crystal	space group	method	remark	mixing energy relative to CsMgP and RbMgP in the P4/nmm structure [meV per atom]
ordered Cs0.75Rb0.25MgP	#107	LDA	doubtful: it includes the strain energy of another functional's geometry	2.710